Computed values

bare tungsten(110), reaction [C5H14NSi]* + HfCp(OMe)3 → OMe* + [C5H14NSi]Hf(C5H5)(OMe)2* (HfCp(OMe)3 = (cyclopentadienyl)trimethoxohafnium) at a full inhibitor layer of (dimethylamino)trimethylsilane (bound by SiMe3(NMe2) → SiC5H14N* + ½ H2; 2.0 per nm²), cell footprint 1.48 nm², gas pressure set to 10 Pa; transition-state theory on r2SCAN+rVV10 (remark: not checked against measurements; with estimated vibrations); log10 of the first-order pre-exponential factor for reaction of the adsorbed species in s⁻¹ at 250 °C: 7.1; log k (base 10, k in s⁻¹) for the surface reaction from the adsorbed state at 250 °C: -14.0
amorphous SiO₂ surface bearing 4.1 OH groups per nm², reaction [C2H3O2]* + Ru(acac)2(CO)2 → [C2H3O2]Ru(acac)2(CO)* + CO (Ru(acac)2(CO)2 = bis(acetylacetonato)dicarbonylruthenium) at a full inhibitor layer of acetic acid (bound by AcOH + OH* → C2H3O2* + H2O; 3.4 per nm²), cell footprint 1.45 nm², gas pressure set to 10 Pa; transition-state theory on r2SCAN+rVV10 (remark: not checked against measurements; an unconfirmed saddle; crowded by its periodic images; one patch of a glass that a learned potential made; the slab has a lower form; with estimated vibrations); log10 of the first-order pre-exponential factor for reaction of the adsorbed species in s⁻¹ at 250 °C: 10.7; log k (base 10, k in s⁻¹) for the surface reaction from the adsorbed state at 250 °C: -11.8
amorphous Al₂O₃ surface bearing 7.2 OH groups per nm², reaction Mo(CO)6 → Mo(CO)5* + CO at a full inhibitor layer of ethanol (bound by EtOH + OH* → C2H5O* + H2O; 5.4 per nm²), less one molecule per cell,, cell footprint 1.11 nm², gas pressure set to 10 Pa; transition-state theory on r2SCAN+rVV10 (remark: not checked against measurements; an unconfirmed saddle; one patch of a glass that a learned potential made; the slab has a lower form; with estimated vibrations); log10 of the first-order pre-exponential factor for reaction of the adsorbed species in s⁻¹ at 250 °C: 13.1; log k (base 10, k in s⁻¹) for the surface reaction from the adsorbed state at 250 °C: -18.6